Calculated properties

Calculations on an alpha-yttrium dicarbide(0 0 1) slab (C-terminated, with Y beneath) with r²SCAN yield an outer atoms move out from slab middle (C) of -0.01 Å. Calculations on an orthorhombic KTlBr₄(1 0 1) slab (#52) (Br-terminated, with Tl, Br, Br, Br and K beneath) with r²SCAN+rVV10 yield an outer atoms move out from slab middle (Br) of -0.16 Å. Calculations on the (100) surface of CrO2 (Pnma) (ending in O over Cr) with r²SCAN yield an outer atoms move out from slab middle (O) of 0.04 Å. Calculations on the (010) surface of Ca2Cu3Si (Cm) (ending in Ca2Cu3Si over Ca2Cu3Si) with r²SCAN yield an outer atoms move out from slab middle (Ca) of 0.08 Å and an outer atoms move out from slab middle (Si) of -0.06 Å. With r²SCAN, we obtain for a trigonal CaMg₂As₂(101̄2) slab (#164) (As-terminated, with Mg beneath) an outer atoms move out from slab middle (As) of -0.05 Å. With r²SCAN, we obtain for the (010) surface of orthorhombic ZnSb (Pbca) (ending in Zn over Sb) an outer atoms move out from slab middle (Zn) of -0.79 Å. Calculations on a B20 nickel monosilicide(1 1 0) slab (#198) (Si-terminated, with NiSi beneath) with r²SCAN yield an outer atoms move out from slab middle (Si) of -0.03 Å. With r²SCAN, we obtain for the (0001) surface of Zr5Pb3Sb (P63/mcm) (ending in half a plane of Zr2Sb over Zr3Pb3) an outer atoms move out from slab middle (Zr) of -0.37 Å and an outer atoms move out from slab middle (Sb) of 0.09 Å. Calculations on the (201) surface of La2MgPd2 (P4/mbm) (ending in Pd over La) with r²SCAN yield an outer atoms move out from slab middle (Pd) of -0.34 Å. With r²SCAN, we obtain for the (100) surface of YbRh2 (Fd-3m) (ending in half a plane of Rh over Yb) an outer atoms move out from slab middle (Rh) of -0.17 Å. Calculations on a tetragonal TaMoO₄(1 0 0) slab (#109) (O-terminated, with TaMoO₂ beneath) with r²SCAN+U yield an outer atoms move out from slab middle (O) of -0.09 Å. With r²SCAN, we obtain for the (0001) surface of LaNiP (P63/mmc) (ending in half a plane of La over NiP) an outer atoms move out from slab middle (La) of -0.37 Å. With r²SCAN, we obtain for a tetragonal MnGaAl(0 0 1) slab (#131) (terminated by half a plane of Mn, with GaAl beneath) an outer atoms move out from slab middle (Mn) of 0.01 Å. With r²SCAN, we obtain for the (100) surface of PtHg4 (Im-3m) (ending in half a plane of Pt over 4 Hg) an outer atoms move out from slab middle (Pt) of -0.27 Å. With r²SCAN, we obtain for the (101) surface of LaRh2Ge2 (I4/mmm) (ending in half a plane of La over Rh) an outer atoms move out from slab middle (La) of -0.22 Å. With r²SCAN, we obtain for a β-lead tellurite(1 1 0) slab (terminated by half a plane of Pb₂Te₂, with 2 O beneath) an outer atoms move out from slab middle (Pb) of 0.00 Å and an outer atoms move out from slab middle (Te) of -0.22 Å. With r²SCAN, we obtain for a monoclinic LaAsO(1 0 0) slab (#11) (La-terminated, with O beneath) an outer atoms move out from slab middle (La) of -0.18 Å. With r²SCAN, we obtain for an orthorhombic Pu₃Co(0 2 1) slab (#63) (Pu-terminated, with PuCo beneath) an outer atoms move out from slab middle (Pu) of -0.27 Å. With r²SCAN, we obtain for a monoclinic Ca₅As₄P₄(0 1 0) slab (#12) (Ca-terminated, with CaAs₂ beneath) an outer atoms move out from slab middle (Ca) of -0.20 Å. With r²SCAN, we obtain for the (0 1 0) surface of orthorhombic LiZnPO₄ (lithium zinc phosphate) (#33) (O-terminated, with LiZnPO₂ beneath) an outer atoms move out from slab middle (O) of -0.34 Å. Calculations on the (10-1) surface of BaSnSiSe4 (P21/m) (ending in Sn over Se) with r²SCAN+rVV10 yield an outer atoms move out from slab middle (Sn) of -0.09 Å. With r²SCAN, we obtain for a rhombohedral GdCuO₂(011̄5) slab (#166) (terminated by half a plane of GdO₂, with Cu beneath) an outer atoms move out from slab middle (Gd) of -0.30 Å. With r²SCAN, we obtain for an orthorhombic Ag₂SnGeS₄(1 2 0) slab (#31) (Sn-terminated, with AgS₂ and S beneath) an outer atoms move out from slab middle (Sn) of -0.10 Å. Calculations on a C14 YOs₂(0001) slab (#194) (terminated by half a plane of Os, with Y beneath) with r²SCAN yield an outer atoms move out from slab middle (Os) of -0.44 Å. Calculations on a monoclinic SrZnV₂O₇(1 0 1̄) slab (#14) (O-terminated, with ZnO and VO beneath) with r²SCAN yield an outer atoms move out from slab middle (O) of -0.05 Å. Calculations on a triclinic FeVMoO₇(0 1 0) slab (#2) (O-terminated, with FeO₄ beneath) with r²SCAN+U yield an outer atoms move out from slab middle (O) of -0.14 Å. Calculations on the (001) surface of C4H8K2N4NiO10 (P21/c) (ending in H (out of H2ON) over HO, half a plane of O, half a plane of O, N, K, HON (out of H2ON) and C) with r²SCAN+U+rVV10 yield an outer atoms move out from slab middle (H) of -0.51 Å. With r²SCAN, we obtain for a tetragonal Ca₅Ge₃(1 0 1) slab (#140) (terminated by half a plane of Ca, with Ca and Ge beneath) an outer atoms move out from slab middle (Ca) of -0.13 Å. With r²SCAN, we obtain for the (1 0 0) surface of monoclinic Ag₂TeO₃ (silver tellurite) (#14) (Ag₂O-terminated, with TeO beneath) an outer atoms move out from slab middle (Ag) of -0.32 Å and an outer atoms move out from slab middle (O) of 0.05 Å. Calculations on a monoclinic Mn₅O₈(1 1 0) slab (#12) (O-terminated, with O and Mn beneath) with r²SCAN+U yield an outer atoms move out from slab middle (O) of -0.12 Å. Calculations on the (110) surface of Ti3Si (P42/n) (ending in 2 Ti over Si) with r²SCAN yield an outer atoms move out from slab middle (Ti) of -0.27 Å. Calculations on the (0001) surface of BaMnIrO6 (P312) (ending in half a plane of Ba over 3 O) with r²SCAN+U yield an outer atoms move out from slab middle (Ba) of -0.44 Å.